First-principles data

Within DFT-PBEsol, LaYSc2Ge2O10 in C2 is found to have an electron band mass of 0.46 m_0.